{"formula": "α-gallium oxide", "sg": "R-3c", "case": "Sn_Ga, charge state +1", "xc": "PBEsol", "distance from Sn to O (the 3 nearest O) [Å]": 2.01, "stretching force constant between Sn and O (the 3 nearest O) [eV/Å²]": 11.5, "distance from Sn to O (the 4th to 6th nearest O) [Å]": 2.11, "stretching force constant between Sn and O (the 4th to 6th nearest O) [eV/Å²]": 6.1}
{"formula": "the reactant complex of the gas-phase ligand exchange MoCl5 + AlH(CH3)2 → MoHCl4 + Al(CH3)2Cl", "case": "doublet", "xc": "ωB97X-D3(BJ)", "Mo-Cl distance (bond that the reaction breaks) [Å]": 2.37, "Mo-Cl Mayer bond order (bond that the reaction breaks)": 0.86, "Al-H distance (bond that the reaction breaks) [Å]": 1.61, "Al-H Mayer bond order (bond that the reaction breaks)": 0.91, "Mo-H distance (bond that the reaction forms) [Å]": 4.05, "Mo-H Mayer bond order (bond that the reaction forms)": 0.02}
{"formula": "NH3 overlayer on Mo(110)", "case": "in-plane cell area 1.12 nm²", "xc": "r2SCAN+rVV10//rev-vdW-DF2", "mean adsorption energy per adsorbate (negative if bound) (0.9 per nm²) [eV]": -1.21, "mean adsorption energy per adsorbate (negative if bound) (3.6 per nm²) [eV]": -1.05, "mean adsorption energy per adsorbate (negative if bound) (5.3 per nm²) [eV]": -0.89, "mean adsorption energy per adsorbate (negative if bound) (7.1 per nm²) [eV]": -0.76}
{"formula": "low-density a-InGaZnO4 (ρ = 4.75 g/cm³)", "case": "O atom (bonded to 2 In, 1 Ga and 1 Zn at 1.85 to 2.26 Å), defect-free, melt-quenched sample 8", "xc": "LAK on r2SCAN geometries", "remark": "such values missed their lab check; a learned potential made the glass", "quadrupole coupling C_Q of ¹⁷O [MHz]": 3.35}
{"formula": "isolated slab with 6 metal-atom layers built from bulk P42/nmc ZrO2 in the (001) orientation", "case": "indexing cell 3.6 Å × 3.6 Å × 5.2 Å, H2O uptake of 2 per 26 Å² per side", "xc": "r2SCAN+rVV10", "remark": "not checked against measurements", "energy of the crystal that it was cut from relative to the bulk monoclinic (P21/c) phase [meV per cation]": 60.9}
{"formula": "interstitial hydrogen near the interface between amorphous Al2O3 and the underlying amorphous SiO2", "case": "on the a-Al2O3 side, 2.5 Å from interface 2, bonds: 1 O at charge +1, 2 Al at charge -1", "xc": "HSE06", "remark": "one site in one model; a metastable level; its depth differs with its charge; this method missed its lab check; includes rebonding", "vertical level above valence band of amorphous Al2O3 (charge 0 to +1) [eV]": 1.59, "relaxation energy after the vertical transition (charge 0 to +1) [eV]": 3.60, "mass-weighted displacement ΔQ between the charge states (+1/0) [amu^½ Å]": 5.0}
{"formula": "reaction ZnH2(g) + e⁻ → ZnH⁻(g) + H(g)", "xc": "CCSD(T)//ωB97X-D3(BJ)", "remark": "not checked against measurements", "thermochemical threshold energy at 0 K [eV]": 2.53}
{"formula": "gaseous TaCl⁻", "case": "quartet, anion of: tantalum monochloride", "xc": "ωB97X-D3(BJ)", "zero-point energy [eV]": 0.017, "harmonic wavenumber [cm-1]": 273}
{"formula": "Pt5Ga3", "sg": "Cmmm", "case": "r²SCAN geometry, c < a < b setting", "xc": "r2SCAN + spin-orbit coupling + Boltzmann transport with a constant mean free path", "remark": "the same calculation in r2SCAN missed its lab check; the lattice has imaginary phonons at 295 K in one or more functionals; so anisotropic that a polycrystal's value can lie far from the mean", "apparent carrier density from the size of the mean Hall coefficient at 295 K [×10²² cm⁻³]": 2.17, "Hall mobility at 295 K per nm of mean free path [cm²/(V s)]": 1.95}
{"formula": "lanthanum- and fluorine-doped HfO2 in the nonpolar Pbcn o-phase (3.12% of cation sites and 1.56% of anion sites, respectively)", "case": "zero stress, one Hf31LaO63F special quasirandom structure (SQS)", "xc": "r2SCAN+rVV10", "effective coordination number of F": 2.6, "mean bond length of F [Å]": 2.221}
{"formula": "4H-silicon carbide", "case": "N_i, 4H polytype, charge -1, atom: Si with 1 N at 1.63 Å and 3 C at 1.85 to 1.88 Å, 1.6 Å from the defect", "xc": "PBEsol ΔSCF on r2SCAN geometries", "remark": "such values missed their lab check; the frozen core may make Si's shifts 10 to 20% too large", "core-level Si 2p binding-energy shift (relative to the same site in the perfect crystal) [eV]": -0.95, "core-level Si 2p binding-energy shift (relative to the mean over Si's sites in the perfect crystal) [eV]": -0.93}
{"formula": "vacant O site near the boundary between non-crystalline SiO2 and non-crystalline InGaZnO4", "case": "3-coordinated site (all In) in amorphous InGaZnO4, 1.2 Å away from interface 2", "xc": "TASK", "remark": "one site in one model; a metastable level in HSE06; the glass itself may hold the carrier; not converged with the cell's size; an unsure charge correction; the same calculation in HSE06 missed its lab check", "transition level above valence band of amorphous InGaZnO4 (-1/-2) [eV]": 1.77}
{"formula": "gaseous Pd(hfac)2", "case": "name: bis(hexafluoroacetylacetonato)palladium", "xc": "ωB97X-D3(BJ)", "Pd-O distance (center to ligand) [Å]": 1.982, "smallest O-Pd-O angle [degrees]": 86, "largest O-Pd-O angle [degrees]": 180}
{"formula": "gaseous IrI2⁺", "case": "triplet, cation of: iridium diiodide", "xc": "ωB97X-D3(BJ)", "remark": "a ground state's spin is unsure", "Hirshfeld charge on the Ir atom [e]": 0.38, "Hirshfeld charge on each I atom [e]": 0.31, "Hirshfeld spin population on the Ir atom": 1.34, "Hirshfeld spin population on each I atom": 0.33}
{"formula": "CoSi2", "sg": "Fm-3m", "case": "free-standing 0.75 nm thick (110) film, 4 atomic layers, with 5 O atoms/nm² adsorbed in an ordered layer on the top face, 300 K, current along [001]", "xc": "RPBE on rescaled r2SCAN geometries", "remark": "not checked against measurements", "ballistic conductance per width [G₀/nm]": 5.08, "ballistic conductance per cross-sectional area [×10¹⁵ S/m²]": 0.517, "ratio to the bulk's ballistic conductance per area": 0.657, "ratio to the bulk's conductivity (at the same constant relaxation time)": 0.307, "ratio to the clean film's ballistic conductance (along the same crystal direction)": 0.796}
{"formula": "a-HfO2 (6.7 OH/nm²)", "case": "surface Hf atom (bonded to 6 O, and to O of the adsorbate; 3.7 Å below the adsorbate-free surface's top heavy atom) beside reacted HCHO (turned into CH3O2 (with OH from the slab, on Hf)), at a coverage of 0.84/nm²", "xc": "PBEsol ΔSCF on r2SCAN+rVV10 geometries", "remark": "its lab check passed, but had no case like this; one small patch, and a learned potential made the glass; other products may be lower; less sure for a transition metal in a compound", "core-level Hf 4f7/2 binding-energy shift (relative to the substrate's own line) [eV]": 0.48}
{"formula": "H-covered AlN(0001) with a 2×2 N-adatom reconstruction", "case": "reaction SiH4(g) + H* → SiH3* + H2(g) (exchange with a surface group; the molecule's H atom bonds to the surface group's H atom, and the rest of the molecule stays on the surface) at a surface N adatom, A = 1.00 nm² per surface cell", "xc": "transition-state theory on HSE06-D3(BJ)//r2SCAN+rVV10", "remark": "not checked against measurements", "log10 of the rate of crossing the barrier in s⁻¹ (from the gas at 1 Torr, per free site, 1100 °C)": -5.5, "log10 of the rate of crossing the barrier in s⁻¹ (from the gas at 1 Torr, per free site, 1350 °C)": -4.0, "log10 of the rate of crossing the barrier in s⁻¹ (from the gas at 1 Torr, per free site, 1600 °C)": -3.0}
{"formula": "amorphous form of In2O3", "case": "In atom (bonded to 5 O at 2.04 to 2.42 Å), defect-free, melt-quenched sample 2", "xc": "r²SCAN", "remark": "such values missed their lab check, which had only other elements; a learned potential made the glass", "quadrupole coupling C_Q of ¹¹⁵In [MHz]": 119, "field-gradient asymmetry η": 0.14}
{"formula": "a-InGaO (In:Ga = 1:2)", "case": "O atom (bonded to 2 In and 2 Ga at 1.82 to 2.62 Å), defect-free, melt-quenched sample 2", "xc": "r²SCAN", "remark": "such values missed their lab check; a learned potential made the glass; the sign means little, as η is near 1", "quadrupole coupling C_Q of ¹⁷O [MHz]": -3.43, "field-gradient asymmetry η": 0.95}
{"formula": "GeH4 adsorbed on bare α-Al2O3(0001)", "case": "coverage 0.73 per nm², intact", "xc": "ωB97M-V//r2SCAN+rVV10", "remark": "not checked against measurements", "adsorption energy (negative if bound) [eV]": -0.52}
{"formula": "HBr adsorption on OH- and H-covered Si(100)-2×1, one OH and one H per dimer, all OH on the same side of the row", "case": "molecular adsorption, coverage 0.85 nm⁻²", "xc": "HSE06-D3//r2SCAN+rVV10", "remark": "not checked against measurements; at best metastable, as a reacted form is lower in r2SCAN+rVV10", "adsorption energy (negative if bound) [eV]": -0.51}
{"formula": "gas-phase dissociative electron attachment e⁻ + GaMe2Ph → GaMe2⁻ + Ph", "xc": "r2SCAN-D4//ωB97X-D3(BJ)", "remark": "not checked against measurements", "thermochemical threshold energy at 0 K [eV]": 2.57}
{"formula": "In-Ga-Zn oxide (amorphous, 5:1:3 metal atomic ratio)", "case": "O atom (neighbours Zn at 1.92 Å (which has 4 O), In at 2.04 Å (6 O), In at 2.06 Å (6 O)), defect-free, melt-quenched sample 4", "xc": "r²SCAN", "remark": "not checked against measurements; a learned potential made the glass", "initial-state O 1s binding-energy shift (relative to its element's mean in the defect-free film) [eV]": -0.33}
{"formula": "reaction SiH4* + Br* → SiH3* + HBr* on Si-terminated ZrSi2(021) (axes c < a < b)", "xc": "r2SCAN+rVV10//rev-vdW-DF2", "remark": "not checked against measurements", "reaction energy (each species adsorbed separately) [eV]": 0.70}
{"formula": "sinoite (disilicon dinitride oxide)", "case": "In_Si, at the chemical-potential limit giving the lowest formation energy, Δμ(In) = 0 eV, Δμ(Si) = -1.69 eV (elemental references)", "xc": "r2SCAN with HSE06 band edges", "remark": "not converged with the cell's size; not checked against measurements", "formation energy with Fermi level at valence band top (charge -1) [eV]": 5.99, "formation energy with Fermi level at valence band top (charge -2) [eV]": 12.47, "formation energy with Fermi level in mid gap [eV]": 2.69}
{"formula": "Ca-substituted wurtzite AlN, 12.5% on cation sites, with 4.17% of N sites vacant to compensate", "case": "zero stress, one Al42Ca6N46 special quasirandom structure (SQS)", "xc": "r²SCAN", "remark": "the same calculation in r2SCAN+rVV10 missed its lab check", "optical permittivity perpendicular to c": 4.61, "optical permittivity along c": 4.80}
{"formula": "one Ru adatom on F/TiN(111) (θ_F = 1 ML, F on the sites of the next N layer)", "xc": "RPBE", "remark": "the same calculation in r2SCAN+rVV10 missed its lab check on barriers; an idealized termination", "hopping diffusion barrier in the easiest direction [eV]": 1.118}
{"formula": "reaction between adsorbed Al(N(CH3)2)3 and adsorbed TaBr5 yielding Al(N(CH3)2)3Br and TaBr4 adsorbates on aluminum-terminated Al3Ta(110)", "xc": "RPBE//rev-vdW-DF2", "remark": "this method puts whole depositions too far uphill", "reaction energy (each species adsorbed separately) [eV]": -0.52}
{"formula": "polar o-Hf0.5Zr0.5O2 with 6.25% of the cations replaced by Ce", "case": "(001) thin film, in-plane biaxial strain -2%, one Hf15Zr15Ce2O64 quasirandom supercell, homogeneous ferroelectric switching with the path passing through the tetragonal polymorph", "xc": "LDA", "remark": "not checked against measurements", "switching barrier [meV per formula unit]": 40.4, "energy of the reversed state relative to the start, with the dopants left in place [meV per formula unit]": 2.6, "spontaneous polarization (half the charge switched along c) [μC/cm²]": 58.4}
{"formula": "In-Ga-Zn oxide (amorphous, 3:1:2 metal atomic ratio)", "case": "In atom (bonded to 6 O at 2.06 to 2.31 Å), defect-free, melt-quenched sample 6", "xc": "r²SCAN", "remark": "such values missed their lab check, which had only other elements; a learned potential made the glass", "quadrupole coupling C_Q of ¹¹⁵In [MHz]": -192, "field-gradient asymmetry η": 0.78}
{"formula": "zircon-type hafnium silicate", "case": "Si_Hf, charge +2, spin 1, about C1 symmetry, nucleus: Si with 4 O at 1.60 to 1.72 Å, 1.72 Å from the atom with the most spin", "xc": "PBEsol on HSE06 geometries", "remark": "a lower, rearranged state exists", "net spin on the atom (in its Voronoi cell) [electrons]": -0.007}
{"formula": "Σ19 [1-10](116) symmetric tilt boundary in face-centred cubic Rh", "xc": "RPBE", "remark": "the same calculation in r2SCAN missed its lab check", "grain boundary energy [J/m²]": 1.257}